DFT results

## cubic ScAl (Pm-3m, No. 221), vacancy-mediated migration of Sb, replacing aluminum, with an aluminum-site vacancy as its partner
optB86b-vdW on r2SCAN geometries results
remark: not checked against measurements; the whole cell distorts, so it may depend on the cell's size; an upper bound; activation energies built on it missed their lab check
migration barrier (in all three dimensions): 2.45 eV
top of the highest hop in which the guest moves (above the lowest guest-vacancy pair): 2.01 eV

## H2F3⁻-mediated Si–O cleavage of Si(OH)3-OGe(OH)3, a cluster model of oxidized SiGe, in aqueous solution, extra explicit waters: 3, etchant: 1 M, mechanism: associative
ωB97M-V/C-PCM//B3LYP-D4 results
remark: this method missed its lab check
Gibbs energy of the reactant complex relative to the separated reactants (25 °C): 1.9 kJ/mol
Gibbs energy of the first transition state relative to the separated reactants (Si-F forms, 25 °C): 43.4 kJ/mol
Gibbs energy of the first intermediate relative to the separated reactants (adduct, 25 °C): 29.8 kJ/mol
Gibbs energy of the second intermediate relative to the separated reactants (adduct, 25 °C): 20.4 kJ/mol
Gibbs energy of the product complex relative to the separated reactants (25 °C): -6.4 kJ/mol

## gaseous Pd(OH)(dmap), name: (1-dimethylamino-2-propoxo)(hydroxo)palladium
ωB97M-V//ωB97X-D3(BJ) results
remark: the ion is at best metastable
change in the cation's energy on relaxing from the neutral's geometry: -0.37 eV

## RuO4* on bixbyite Y2O3(111) fluorinated with 3.1 bridging F per nm², molecular adsorption, coverage 0.52 nm⁻²
r2SCAN+rVV10 results
deformation energy of the surface: 0.20 eV
deformation energy of the adsorbate: 0.71 eV
interaction energy of the deformed adsorbate and surface: -2.26 eV
nonlocal dispersion term of the adsorption energy: -0.33 eV
zero-point energy change on adsorption: 0.01 eV
highest harmonic wavenumber of the adsorbate: 929 cm-1

## adsorbed CuI on the Al/Cu-terminated (001) facet of the η2 phase of CuAl (lattice parameters a > c > b)
detailed balance with unit sticking on rev-vdW-DF2 results
remark: this method missed its lab check on binding energies
log10 of the desorption rate constant in s⁻¹ (200 °C): -18.4
log10 of the desorption rate constant in s⁻¹ (300 °C): -12.4
log10 of the desorption rate constant in s⁻¹ (400 °C): -8.3

## amorphous In-Ga oxide (In:Ga = 1:2), O atom (bonded to 3 Ga; 2.62 Å from the defect) at an O vacancy holding one H (charge -1; as H on metal; the missing O was bonded to 1 In and 2 Ga; nearest metals Ga at 1.6 Å, In at 1.7 Å, Ga at 2.1 Å, Ga at 3.2 Å and Ga at 3.8 Å)
HSE06 on r2SCAN geometries results
remark: such values missed their lab check; a learned potential made the glass; metals trap two of the electrons, and in HSE06 such forms are almost never as stable as charge +1
quadrupole coupling C_Q of ¹⁷O: 4.85 MHz

## bare Co(0001) slab, surface Co atom (bonded to 9 Co, and to I of the adsorbate; level with the adsorbate-free surface's top heavy atom; one of 10 alike) beside reacted SiI4 (split into Si (on Co) and 4 × I (on Co)), 1.19 nm⁻² coverage
RPBE ΔSCF on r2SCAN+rVV10 geometries results
remark: its lab check passed, but had no case like this; other products may be lower; about the mean of a spin-split line
core-level Co 2p3/2 binding-energy shift (relative to the substrate's own line): -0.18 eV

## reaction AlH2* → AlH* + H* on Al-terminated D023-ZrAl3(110)
RPBE//rev-vdW-DF2 results
remark: this method puts whole depositions too far uphill
reaction energy (each species adsorbed separately): 0.00 eV

## amorphous GaZnO_x (Ga/Zn = 2/1), O atom (bonded to 2 Ga and 1 Zn; 3.11 Å from the defect) at an O vacancy holding one H (charge -1; as H on metal; the missing O was bonded to 2 Ga and 1 Zn; nearest metals Zn at 1.8 Å, Ga at 1.8 Å, Ga at 2.4 Å, Ga at 3.0 Å and Ga at 3.2 Å)
DFT (r2SCAN) results
remark: not checked against measurements; a learned potential made the glass; it may ionize in a larger cell; metals trap two of the electrons; without the cell's charged background, about 0.2 eV higher per unit of positive charge; with the core hole its sign may differ
initial-state O 1s binding-energy shift (relative to its element's mean in the defect-free film): -0.12 eV
initial-state O 1s binding-energy shift (relative to the same atom without the defect): -0.16 eV

## TMS-functionalized α-cristobalite SiO2(101) with 2.4 O-TMS and 2.4 OH per nm², C atom (in C5H5F3O2; bonded to O and 2 C, and to C of the surface) of reacted trifluoroacetylacetone (enol) (turned into C6H8F3O2 (with CH3 from the slab, on Si)), 0.61 nm⁻² coverage
PBEsol ΔSCF on r2SCAN+rVV10 geometries results
remark: its lab check passed, but had no case like this; one of several forms of this termination; other products may be lower
core-level C 1s binding energy (from the vacuum level of the adsorbate-free surface, calibrated to one measured line): 292.03 eV

## InAs (F-43m), under a constant hydrostatic tension of 2 GPa, in tension along [100], other stresses relaxed, stress and strain counted from the hydrostatic state
DFT (r2SCAN) results
true tensile stress (at 30% tensile strain): 13.8 GPa
true tensile stress (at 32.5% tensile strain): 14.0 GPa
true tensile stress (at 35% tensile strain): 14.1 GPa
true tensile stress (at 37.5% tensile strain): 13.9 GPa
true tensile stress (at 40% tensile strain): 13.4 GPa

## amorphous Nb2O5, reaction Nb-O + H2S → Nb-SH + H-O of one molecule with one Nb-O bond, at one 1.94 Å bond picked as typical, with the attacked Nb bonded to 7 O, and the leaving O to 2 Nb at an angle of 166° to the bond, in the product
r2SCAN+rVV10 results
remark: a learned potential made the glass; other bonds change too; the attacked bond doesn't fully break
distance from the attacked Nb to the leaving O: 2.17 Å
distance from the attacked Nb to the molecule's S: 2.62 Å
distance from the molecule's S to the transferred H: 3.16 Å
distance from the leaving O to the transferred H: 1.00 Å

## clean MgO(100), C atom (in a molecule with no bond to the surface; bonded to 3 C and Ru; one of 2 alike) of intact adsorbed Ru(EtCp)2, 0.71 nm⁻² coverage
PBEsol ΔSCF on r2SCAN+rVV10 geometries results
remark: its lab check passed, but had no case like this
core-level C 1s binding energy (from the vacuum level of the adsorbate-free surface, calibrated to one measured line): 289.43 eV

## wurtzite AlN (P63mc, No. 186), C–C complex (CN–CN), charge -1, spin 1/2, about Cs symmetry, nucleus: Al with 1 C at 1.91 Å and 3 N at 1.91 to 1.93 Å, 1.91 Å from the atom with the most spin
hybrid DFT (HSE06) results
remark: the isotropic part lacks core polarization
principal ²⁷Al hyperfine value (smallest in size): 7.97 MHz
principal ²⁷Al hyperfine value (middle in size): 8.07 MHz
principal ²⁷Al hyperfine value (largest in size): 13.9 MHz

## reaction Al(CH3CH(CH2)CH3)(Me-amd)* → Al(CH3CH(CH2)CH3)* + Me-amd* on Al-terminated Ni2Al3(10-11), Me-amd: N,N'-dimethylacetamidinate
optB88-vdW//rev-vdW-DF2 results
remark: this method puts whole depositions too far uphill
reaction energy (each species adsorbed separately): 0.08 eV

## amorphous La2O3, reaction La-O + CH3OH → La-OCH3 + H-O of one molecule with one La-O bond, at one 2.36 Å bond picked for a low transition state, with the attacked La bonded to 6 O, and the leaving O to 4 La at angles of 98°, 102° and 103° to the bond
r2SCAN+rVV10 results
remark: a learned potential made the glass
calculated gap of the cell at Γ (before the molecule comes): 3.56 eV